Calculated properties

[MACE-MPA-0 (machine-learned potential)] Sr4Mg2In6Al7Cd (No. 111), long dopant–dopant distance: E_int of the pair (< 0 for attraction) = -0.018 eV
[DFT-HSE06] ZrMoN2 (No. 62): DOS near EF (about ±0.4 eV) = 0.237 states/eV per atom
[DFT-r2SCAN] In5AlP5Sb (No. 156), Ge on the P site (Ge_P) (site 2 of 5), site fraction 1/15: computed maximum bandgap in the neighbourhood of the Fermi energy = 0.285 eV
[r2SCAN+rVV10] TaGe2 (tantalum digermanide) (No. 153), Li on the Ge site (Li_Ge), site fraction 1/18: DOS near EF (about ±0.4 eV) = 0.281 states/eV per atom
[vdW-DF-C09] Ba2Ga3Ge (No. 191) (remark: doubtful: it includes the strain energy of another functional's geometry): ΔH_mix relative to BaGa2 (P6/mmm) and BaGe2 (P6/mmm) = -52.23 meV per atom
[r2SCAN+SOC] Zr2Mo3Si4 (P21/c), (010) surface, 6.7 Å film (remark: doubtful: it includes the strain energy of another functional's geometry): surface energy γ = 2.36 J/m2
[r2SCAN+rVV10] TiMnTe4 (No. 164), neutral antisite Ti on the Te sublattice (Ti_Te) (next to 3 Mn), supercell size: 24 atoms, reference: pure elements (remark: doubtful): formation enthalpy = 1.19 eV
[DFT-PBEsol] SrPb2Te3 (P-3m1), (11-20) surface, 4.6 Å film: surface energy γ = 0.32 J/m2
[DFT-HSE06] ordered CaAuP0.5Sb0.5 (No. 156), Te on the Sb site (Te_Sb), site fraction 1/9 (remark: doubtful): ΔE_sub = 0.20 eV
[rVV10] VSn2PtS8 (No. 8), nanosheet, thickness of 2 layers: largest on-site spin moment = 1.029 μ_B
[MS0] HfFeIrGa (F-43m), (110) surface, 6.5 Å film: DOS near EF (about ±0.2 eV) = 0.580 states/eV per atom, spin polarization around the Fermi energy = -33.22 %, largest on-site spin moment = 2.428 μ_B
[PBEsol+SOC] Sb2Se2Te (R-3m), W substituting for Sb, 1 in 14 (remark: doubtful: the moment doesn't fit the electron count, so bands are partly filled on this k-mesh): total spin magnetic moment of the cell = 2.754 μ_B, largest on-site spin moment = 1.650 μ_B, maximum absolute m_orb over all atomic sites = 0.114 μ_B
[SevenNet-l3i5 (machine-learned potential)] Nb4SnC2P (No. 187): Hill-averaged shear modulus GH = 60.20 GPa, VRH Young's modulus = 161.6 GPa, single-crystal elastic constant C11 = 245.1 GPa, single-crystal elastic constant C12 = 114.5 GPa, single-crystal elastic constant C13 = 138.8 GPa, single-crystal elastic constant C33 = 261.9 GPa
[HSE12s] TiIrCuAl (No. 216): DOS near EF (about ±0.4 eV) = 0.560 states/eV per atom
[DFT-PBEsol] Pb5CdSe6 (C2/m): cell volume per atom = 27.3 Å^3/atom
[DFT-r2SCAN] TiFe4Zn (No. 216), Mg on the Zn site (Mg_Zn), site fraction 1/4 (remark: doubtful): ΔE_sub = 0.11 eV
[SCAN] MgCu4Sn-type MgLaNi4, Zn on the Mg site (Zn_Mg), site fraction 1/4: DOS near EF (about ±0.4 eV) = 0.785 states/eV per atom
[vdW-DF-cx] ordered Cd0.5Zn0.5O (No. 122), Cu on the Zn site (Cu_Zn), site fraction 1/8 (remark: doubtful: it includes the strain energy of another functional's geometry): ΔE_sub = 2.75 eV
[DFT (LDA)] CaNi4O8 (No. 166): DOS near EF (about ±0.4 eV) = 0.666 states/eV per atom, spin polarization around the Fermi energy = 31.97 %, largest on-site spin moment = 1.029 μ_B
[DFT-PBEsol] ordered Hf1.5Zr0.5Rh (No. 123): DOS near EF (about ±0.4 eV) = 0.825 states/eV per atom
[DFT (LDA)] CsTl2NbTe4 (No. 121), (100)-oriented surface, 12.3-Å-thick slab: computed band gap = 1.08 eV
[MACE-MPA-0 (machine-learned potential)] KAgReBr5Cl (P1): Hill-averaged shear modulus GH = 3.84 GPa, VRH Young's modulus = 10.30 GPa, ω_max(Γ) of the simulation cell = 287.5 cm-1, ΔH_mix relative to KAgReCl6 (P312) and KAgReBr6 (P312) = -0.221 meV per atom, VRH Poisson's ratio = 0.342, longitudinal wave speed cL in a polycrystal = 1.987 km/s
[TASK] ordered In0.5Ga0.5Te0.5S0.5 (No. 6): electron effective mass = 0.23 m_0
[AM05] IrSn2 (No. 225): DOS near EF (about ±0.4 eV) = 0.447 states/eV per atom